| Compound | Space group | Functional | Average electron effective mass [m₀] |
|---|---|---|---|
| Y6ScInN8 | C2/m | LDA | 0.26 |
| YSc2Ga2N5 | R3m | LDA | 0.41 |